HSE06 hybrid DFT predicts that monoclinic CaMg3C6 (Pm) has a calculated Eg of 2.0 eV.

r2SCAN meta-GGA gives the (11-20) surface of YH2Cl (P6/mmm) (3.8 Å film) an E_vac − E_CBM of 3.1 eV.